Calculated properties

PtPdSn (space group C2/m) / PBEsol (remark: without LO-TO splitting) / highest zone-center phonon frequency 175 cm-1